DFT results

CdPb2Se4Sn (space group R3m) | PBEsol (remark: doubtful: the gap is so narrow that the bands may be crossed or inverted) | theoretical band gap: 0.1 eV